Calculated properties

[r2SCAN molecular dynamics] bare InP(110), recoil ejection of In from the surface, kick along the outward normal to the In atom, which has 3 In-P bonds to the surface and lies 0.64 Å below the highest atom, 1.47 nm² cell at 0 K, one trajectory after a recoil of 6.812 eV: magnetic moment within the In's atomic spheres (at 139.29 fs) = 0.00 μB, magnetic moment within the In's atomic spheres (at 168.51 fs) = 0.00 μB, magnetic moment within the In's atomic spheres (at 197.73 fs) = 0.00 μB, magnetic moment within the In's atomic spheres (at 235.29 fs) = 0.10 μB